Computed values

Formula; Space group; System; Functional; Result
RuAgF₆; No. 163; under an applied pressure of 20 GPa; r2SCAN; CBM effective mass 1.81 m0
Hf₂Zr₂CN₃; No. 156; (0001) in-plane biaxial strain of -1.5%; optB88-vdW; density of states N(E) averaged over approximately EF ± 0.2 eV 0.265 states/eV per atom